H-terminated Si(111) (initially one H per surface Si) with 5.2 H atoms per nm² replaced by F, recoil ejection of SiF from the surface, kick along the outward normal to the group SiF as a whole, which has 3 Si-Si bonds to the surface and whose Si lies 1.62 Å below the highest atom, 1.15 nm² cell at 0 K, one trajectory after a recoil of 7.459 eV / r²SCAN molecular dynamics / magnetisation integrated within the SiF group's atomic spheres at t = 10.3 fs 0.00 Bohr magnetons / magnetisation integrated within the SiF group's atomic spheres at t = 20.8 fs 0.00 Bohr magnetons / magnetisation integrated within the SiF group's atomic spheres at t = 34.3 fs 0.17 Bohr magnetons / magnetisation integrated within the SiF group's atomic spheres at t = 52.3 fs 0.08 Bohr magnetons / magnetisation integrated within the SiF group's atomic spheres at t = 76.3 fs 0.12 Bohr magnetons / magnetisation integrated within the SiF group's atomic spheres at t = 106.3 fs 0.19 Bohr magnetons